Simulation summary

deposition of TiSi2(s) from TiCl4(g) and 8 SiHCl3(g), releasing 4 SiCl4(g), 2 SiCl2(g) and 8 HCl(g) by CCSD(T) with measured sublimation enthalpies and rev-vdW-DF2's formation energy of the solid -> reaction enthalpy at 298 K 8.50 eV
amorphous In-Ga-Zn oxide (In:Ga:Zn = 10:1:1), O atom (bonded to 3 In and 1 Zn; 2.51 Å from the defect) at an O vacancy (charge +2; the missing O was bonded to 3 In and 1 Zn; nearest metals Zn at 2.3 Å, In at 2.3 Å, In at 2.4 Å, In at 2.7 Å and Zn at 3.1 Å) by HSE06 on r2SCAN geometries (remark: such values missed their lab check; a learned potential made the glass; the sign means little, as η is near 1) -> quadrupole coupling C_Q of ¹⁷O -1.92 MHz